Q: What does PBE give for Zn2As2O7 [C2/m] (+2.4% biaxial strain in the (010) plane)?
A: The longest distance from As to its first shell of neighbours is 1.754 Å and the strain normal to the (010) plane is -2.508 %.

Q: What does rev-vdW-DF2 give for orthorhombic AsFSn2 [Pmn21, orthorhombic]?
A: The longest distance from As to its first shell of neighbours is 2.787 Å.

Q: What does PBE give for orthorhombic Al5As6Ga [Pmm2, orthorhombic]?
A: The longest distance from As to its first shell of neighbours is 2.492 Å.

Task: estimate the PBEsol result for orthorhombic AlAsInP [Pmm2, orthorhombic] (-1% biaxial strain in the (001) plane).
Answer: longest distance from As to its first shell of neighbours 2.590 Å and strain normal to the (001) plane 1.093 %

Task: estimate the PBEsol result for orthorhombic ordered Ga0.75Al0.25As [Pmm2, orthorhombic] (+2% uniaxial strain along [100]).
Answer: longest distance from As to its first shell of neighbours 2.471 Å and mean transverse strain -0.484 %

Task: estimate the PBE result for monoclinic AsAu2BiO8 [C2, monoclinic] (+2% uniaxial strain along [100]).
Answer: longest distance from As to its first shell of neighbours 1.863 Å and mean transverse strain -1.103 %

Task: estimate the PBE result for MnP-type AsCr (-0.8% biaxial strain in the (100) plane).
Answer: longest distance from As to its first shell of neighbours 2.570 Å

Q: What does PBEsol give for orthorhombic Al2As3Ga [Imm2, orthorhombic]?
A: The longest distance from As to its first shell of neighbours is 2.467 Å.